When monoclinic RbFeSiO4 in Cm is calculated with PBE, the magnetic moment is 0.00 Bohr magnetons per atom.